{"formula": "BaTiO3-based perovskite alloy with 2 Na on the Ba sublattice and 2 Nb on the Ti sublattice per 8 formula units", "case": "single SQS realization, lattice and atoms fully relaxed at zero pressure, Cm, axes a_pc ≤ b_pc ≤ c_pc", "xc": "r²SCAN+rVV10", "remark": "not checked against measurements; includes local shifts around the defects", "mean polar displacement of Ti along a [Å]": 0.067, "mean polar displacement of Ti along b [Å]": 0.067, "mean polar displacement of Ti along c [Å]": 0.165}
{"formula": "the reaction Ni(dmap)2* → Ni(CH3N(CH3)CH2C(CH3)O)(dmap)* + H* on Ni/Si-terminated NiSi(010) (axes b < a < c)", "case": "dmap: 1-dimethylamino-2-propoxide", "xc": "rev-vdW-DF2", "remark": "this method puts whole depositions too far uphill", "reaction energy (each species adsorbed separately) [eV]": -0.24}
{"formula": "hydroxylated wurtzite ZnO(0001), with 5.6 bridging OH per nm²", "case": "Zn atom (in HOZn; bonded to O, and to 2 O of the surface) of the adsorbed product of the step O-ZnMe* + H2O → O-Zn(OH)* + CH4 (earlier: ZnMe2 binds at O-H and loses Me as CH4), coverage 0.92 per nm²", "xc": "r²SCAN ΔSCF on r²SCAN+rVV10 geometries", "remark": "its lab check passed, but had no case like this; the slab has an unscreened polarization field; the slab's own field lowers the top's lines by roughly 0.2 eV against the substrate's; the product may have lower forms", "core-level Zn 2p3/2 binding-energy shift (relative to the substrate's own line) [eV]": 1.07, "initial-state part of the Zn 2p3/2 shift (relative to the substrate's own line) [eV]": 0.99}
{"formula": "HfZrO4", "sg": "Pc", "case": "Y–N complex (Y(Zr)–N(O)), polar orthorhombic phase, Hf and Zr in alternate (001) planes, charge +3, spin 1/2, on the O site with 1 Hf and 2 Zr at a mean 2.11 Å, about C1 symmetry, nucleus: O with 2 Hf at 2.13 to 2.23 Å and 2 Zr at 2.15 to 2.36 Å, 2.54 Å from the atom with the most spin", "xc": "HSE06", "isotropic ¹⁷O hyperfine coupling a [MHz]": -5.27, "axial ¹⁷O hyperfine coupling b (A∥ = a + 2b) [MHz]": -3.15, "quadrupole coupling eQVzz/h of ¹⁷O [MHz]": -1.22, "field-gradient asymmetry η": 0.19, "net spin on the atom (in its Voronoi cell) [electrons]": 0.017, "net s spin on the atom (in its PAW sphere) [electrons]": 0.001}
{"formula": "oxidation of the Si-Si bond in the silicon cluster model Si(SiH3)2(OH)-SiH3 by H2O2 in aqueous solution", "case": "4 additional explicit water molecules, 1 M etchant, stepwise oxidation", "xc": "r²SCAN-D4/SMD//B3LYP-D4", "remark": "this method missed its lab check; in ωB97M-V/SMD it lies below a neighboring minimum, so is no barrier from that side", "Gibbs energy of the first transition state relative to the separated reactants (Si-O forms and H transfer, 25 °C) [kJ/mol]": 61.0}
{"formula": "a shorted capacitor of wurtzite ZnO (0001) between RuAl(110) electrodes", "case": "8 cation planes thick, CsCl-type RuAl strained to fit the film, abrupt single-domain model", "xc": "PBEsol with a finer k-mesh on r²SCAN+rVV10 geometries", "remark": "the same calculation in HSE06 missed its lab check; the electrode is strained by up to 6.2%; an electrode reconstructed; carriers spilled into the film in r2SCAN+rVV10, so barriers and fields reflect a pinned band edge, not the interface", "electron barrier (interface that the polarization points away from) [eV]": -1.00, "electron barrier (interface that the polarization points toward) [eV]": 0.00, "hole barrier (interface that the polarization points away from) [eV]": 1.70, "hole barrier (interface that the polarization points toward) [eV]": 0.70}
{"formula": "non-crystalline La2Si2O7", "case": "reaction La-O + H2S → La-SH + H-O of one molecule with one La-O bond, one representative site: d(La–O) = 2.51 Å, attacked La neighbors 8 O, leaving O neighbors 1 Si + 3 La, ∠La–O–X = 103°, 106°, 118° from this bond", "xc": "PBE0-D3(BJ) on r²SCAN+rVV10 geometries", "remark": "a learned potential made the glass", "calculated gap of the cell at Γ (before the molecule comes) [eV]": 6.69}
{"formula": "4H-SiC", "sg": "P63mc", "case": "Mg–Ga complex (Mg(Si)–Ga(Si)), 4H polytype, charge 0, spin 3/2, on the hexagonal site of Si and the quasi-cubic site of Si, about Cs symmetry, nucleus: Ga with 4 C at 1.99 Å, part of the defect, 1.99 Å from the atom with the most spin", "xc": "HSE06", "quadrupole coupling eQVzz/h of ⁶⁹Ga [MHz]": 9.77, "field-gradient asymmetry η": 0.13, "net spin on the atom (in its Voronoi cell) [electrons]": 0.008, "net s spin on the atom (in its PAW sphere) [electrons]": -0.005, "net p spin on the atom (in its PAW sphere) [electrons]": 0.004, "net d spin on the atom (in its PAW sphere) [electrons]": 0.014}
{"formula": "Nb2N", "sg": "P-31m", "case": "Mn migration by the vacancy mechanism, on Nb's site, paired with a vacancy of Nb", "xc": "PBEsol on r²SCAN geometries", "magnetic moment of Mn (in the lowest state) [μB]": 2.43}
{"formula": "zincblende BN", "case": "K substituting for B (K(B))", "xc": "DD-RSH-CAM", "distance from the K atom to its nearest neighbour, N (charge -1) [Å]": 1.90, "displacement of the K atom from the lattice site (charge -1) [Å]": 0.25, "distance from the K atom to its nearest neighbour, N (charge -2) [Å]": 2.01, "displacement of the K atom from the lattice site (charge -2) [Å]": 0.02}
{"formula": "amorphous Ga-Zn oxide (Ga:Zn = 1:2)", "case": "Ga atom (bonded to 4 O; 3.16 Å from the defect) at an O vacancy (charge +2; the missing O was bonded to 1 Ga and 3 Zn; nearest metals Zn at 2.5 Å, Zn at 2.7 Å, Zn at 2.8 Å, Zn at 2.9 Å and Ga at 3.0 Å)", "xc": "LAK on r²SCAN geometries", "remark": "such values missed their lab check; a learned potential made the glass; includes a lasting rearrangement of the glass", "quadrupole coupling C_Q of ⁷¹Ga [MHz]": -8.7}
{"formula": "amorphous ternary oxide containing indium and zinc in a mole ratio of 1 to 3", "case": "Zn atom (neighbours O at 1.93, 1.96 and 1.96 Å; H at 1.84 Å; nearest metal In at 3.09 Å; 1.84 Å from the defect) at an O vacancy holding one H (charge +1; as H on metal; the missing O was bonded to 1 In and 3 Zn; nearest metals In at 1.8 Å, Zn at 2.1 Å, Zn at 2.2 Å, Zn at 2.2 Å and In at 3.3 Å)", "xc": "HSE06 on r²SCAN geometries", "remark": "such values missed their lab check; a learned potential made the glass", "quadrupole coupling C_Q of ⁶⁷Zn [MHz]": 25.7, "field-gradient asymmetry η": 0.36}